DFT results

Formula & Space group & Functional & Result \\
\hline
Fe$_7$Sn & I4/mmm, tetragonal & PET-OMat-S (machine-learned potential) & K$_0$ 125 GPa \\
NaBi2S3F & P21/m & DFT-PBEsol & mass density 5.890 g/cc; mean nearest-neighbor separation 2.639 Å; a-axis lattice constant 6.935 Å; b-axis lattice constant 4.014 Å; c lattice constant 11.63 Å; β angle of the conventional unit cell 104.3 ° \\